DFT results

the reaction Ti(CH3)Cl2* → Ti(CH3)Cl* + Cl* on Si-terminated C54-TiSi2(111) / rev-vdW-DF2 / Ti-Cl bond length in the transition state (breaking bond): 3.38 Å / ν_imag of the transition state (magnitude, slab frozen): 65 cm-1 / transition-state net Bader charge of the adsorbate: -0.47 e / ZPE correction to E_a,fwd: -0.01 eV
dissociation of adsorbed TiCl₂ into adsorbed TiCl and an adsorbed Cl atom on Al-terminated γ-TiAl(110) / rev-vdW-DF2 / Ti-Cl bond length in the transition state (breaking bond): 3.34 Å / ν_imag of the transition state (magnitude, slab frozen): 60 cm-1 / transition-state net Bader charge of the adsorbate: -0.85 e / ZPE correction to E_a,fwd: -0.01 eV
the reaction Ti(N(CH3)2)Cl2* → Ti(N(CH3)2)Cl* + Cl* on Al-terminated Al3Ti(110) / rev-vdW-DF2 / Ti-Cl bond length in the transition state (breaking bond): 3.25 Å / ν_imag of the transition state (magnitude, slab frozen): 77 cm-1 / transition-state net Bader charge of the adsorbate: -1.27 e / ZPE correction to E_a,fwd: -0.04 eV